DFT results

Au/Cu(110) (single adatom, 3% biaxial tensile strain) / transition-state theory on PBEsol with r²SCAN+rVV10's prefactor (remark: not checked against measurements) / rate per path of hopping in the second easiest direction (25 °C) 6.9e-09 s⁻¹ / rate per path of hopping in the second easiest direction (100 °C) 8.9e-05 s⁻¹ / rate per path of hopping in the second easiest direction (250 °C) 4.3 s⁻¹ / rate per path of hopping in the second easiest direction (400 °C) 1700 s⁻¹
Ga_1 on W(100) / transition-state theory on r²SCAN+rVV10 (remark: this method missed its lab check on barriers; the slab's magnetism may be an artefact) / rate per path of hopping in the second easiest direction (25 °C) 2.8e-15 s⁻¹ / rate per path of hopping in the second easiest direction (100 °C) 8.3e-10 s⁻¹ / rate per path of hopping in the second easiest direction (250 °C) 0.0015 s⁻¹ / rate per path of hopping in the second easiest direction (400 °C) 4.3 s⁻¹